Computed values

compound & system & theory & remark & min. d(Cl–Ru), adsorbate Cl to surface Ru [Å] \\
\hline
HCl adsorbed on the Ru(0001)(2×2)-O surface with O in hcp hollows at 1/4 ML & associative (non-dissociative) adsorption at 0.99 nm⁻² & RPBE & at best metastable, as a reacted form is lower in r2SCAN+rVV10 & 2.76 \\